First-principles data

Crystal  Symmetry  Functional  Remark  Computed band gap [eV]
Sn3P2Se6  P-3  r2SCAN+rVV10  -  0.00
Pd3Cu6Au  P21/m  r²SCAN  -  0.00
RbKNaAs  P-3m1  HSE  -  0.74
SrCaCu(PO4)2  P-1  HSE  -  4.22
Ca2CrTiO6  P21/c  HSE  -  2.10
Y2HfSi2  P4/mbm  r²SCAN  -  0.00
Ba3SiN3H  Cmce  HSE  -  2.30
Ca2NiSn2  Pmmn  r²SCAN  -  0.00
Rb3TaH8  C2/c  HSE  -  3.67
K2ZnBr4  P21/m  HSE  -  4.95
EuNp(PO4)2  P-1  HSE  -  0.15
Ho4NiGa12  Im-3m  r²SCAN  4f levels left out  0.00
YRhPdZn  F-43m  r²SCAN  -  0.00
BiHfS3  Pnma  HSE  -  0.00
NaPb2NpBr8  P2/m  HSE  -  3.28
BiMoO4  Pnc2  HSE  -  1.32